DFT results

Compound, Symmetry, System, Functional, Remark, Specific surface energy [J/m2]
CaY2Te3, P-3m1, "(11-20) surface, 10.9 Å film", optB88-vdW, doubtful: it includes the strain energy of another functional's geometry, 0.86
monoclinic Lu2O3, C2/m, "(100) surface, 11.2 Å film", r²SCAN+D3(BJ)-ATM, -, 1.55
orthorhombic CsBi2F7(100), Cmmm, 14.5 Å slab, r²SCAN+SOC, doubtful: it includes the strain energy of another functional's geometry, 0.27
perovskite rubidium copper trifluoride(100), I4/mcm, 11.8 Å slab, DFT-r2SCAN, -, 0.40
orthorhombic Ag2CdSiS2Se2(110), Fmm2, 8.5 Å slab, DFT-HSE06, -, 0.62
TaRhCoZn, I-4m2, "(100) surface, 4.0 Å film", HSE12+SOC, doubtful: it includes the strain energy of another functional's geometry, 2.40
SrInP, P4/nmm, "(100) surface, 4.3 Å film", DFT-r2SCAN, -, 0.72
tetragonal Hf2CrN3(001), I4/mmm, 6.6 Å slab, MS-B86bl, doubtful: it includes the strain energy of another functional's geometry, 0.99
orthorhombic NaIn2I3(001), Immm, 14.3 Å slab, DFT-r2SCAN, -, 0.11
monoclinic InGaAl2O6(001), C2/c, 5.2 Å slab, DFT-HSE06, -, 1.11
orthorhombic TiPSe(100), Immm, 10.0 Å slab, DFT-HSE06, doubtful: it includes the strain energy of another functional's geometry, 1.18
hexagonal Ca2PdAl3(10-10), P6_3/mmc, 4.8 Å slab, r²SCAN+SOC, doubtful: it includes the strain energy of another functional's geometry, 0.91